DFT results

1. Y3AgZn8 in No. 160: r2SCAN meta-GGA small-sphere absorption in water over the 400–700 nm range 17 μm²/μm³, small-sphere absorption in water over the 700–1350 nm range 4.3 μm²/μm³
2. Zr2Pt2InSb in No. 122: r2SCAN meta-GGA bulk modulus K 142 GPa
3. Zr6SnSb2 in No. 189: r2SCAN meta-GGA average interband ε₂ between 800 and 2500 nm 38
4. Pd6AuAl2 in No. 12: r2SCAN meta-GGA electric field gradient V_zz at Al 1.09 ×10²¹ V/m², aluminum electric field gradient (EFG) asymmetry parameter 0.32, magnitude of the Al quadrupole coupling constant 3.87 MHz, highest nuclear quadrupole resonance frequency of aluminum 1.14 MHz
5. Y2CuScTe5 in No. 36: r2SCAN+rVV10 electron effective mass 0.45 m_e
6. BaBiO2F in No. 11: r2SCAN meta-GGA bulk-to-shear modulus ratio 2.19, longitudinal sound velocity 3.01 km/s, transverse acoustic velocity 1.61 km/s, Debye velocity 1.79 km/s, Debye temperature T_D 191 K, theoretical minimum κ_L 0.44 W/m·K
7. C26H14Cl2N2O4 in No. 2: r2SCAN with spin–orbit coupling hole-band spin splitting 0.00 meV, spin-splitting coefficient α_VB 0.00 eV Å, conduction-band spin splitting 0.00 meV, k-linear conduction-band spin-splitting coefficient 0.00 eV Å
8. Cu2NiS4 in Imma: r2SCAN meta-GGA Fermi-level density of states 0.60 per eV per atom
9. RbEuP4O12 in No. 14: r2SCAN meta-GGA m*_DOS (electrons) 18 m_e, conduction-band effective DOS at room temperature 1.9e+21 cm⁻³, separation between the lowest conduction band and the next one of the same spin 0.00 eV, separation between E_c↑ and E_c↓ 3.79 eV, valence-band hole effective mass 37 m_e, hole density-of-states effective mass 9.9 m_e
10. Ag3P11 in Cm: r2SCAN shifted to the HSE06 gap calculated absorption onset relative to the band gap 0.56 eV, photon energy hν at the 10 per micron onset of direct absorption 2.36 eV, α_dir(589 nm) 4.0 per μm, ideal solar cell efficiency η (thickness L = 0.5 μm, direct absorption) 15.6 %
11. HfZr2Cu4Si4 in No. 71: r2SCAN meta-GGA Fermi-level density of states 0.43 per eV per atom
12. Cs2CePd3F12 in R-3m: r2SCAN meta-GGA energy spacing of the two uppermost valence bands 0.00 eV
13. Sr6I7Br5 in Amm2: r2SCAN+rVV10 average Bader volume of Sr 20.3 Å3, average Bader volume of I 59.3 Å3, average Bader volume of Br 46.1 Å3
14. CsMo3Br3Cl4 in P-31c: r2SCAN+U+rVV10 bulk modulus K 15 GPa
15. W13Mn3 in Amm2: r2SCAN with spin–orbit coupling MAE density 7.06 MJ/m³, magnetic anisotropy energy (MAE) 3.6 meV per magnetic atom, μ₀H_K 60 T, magnetic hardness parameter 10.16, theoretical maximum energy product 17 kJ/m³, spin part of the magnetisation 0.29 T
16. Ta3V2B6 in No. 65: r2SCAN meta-GGA interband contribution to ε_2 at 0.5 eV 71, interband contribution to ε_2 at 0.75 eV 45, interband contribution to ε_2 at 1 eV 30, interband contribution to ε_2 at 1.25 eV 28, interband contribution to ε_2 at 1.5 eV 24, interband contribution to ε_2 at 2 eV 20